| Crystal | Theory | Remark | Migration barrier of the Mo vacancy [eV] | Migration barrier of the Mo self-interstitial [eV] |
|---|---|---|---|---|
| Mo self-diffusion in bulk Mo | DFT-r2SCAN | this method missed its lab check | 1.35 | 0.04 |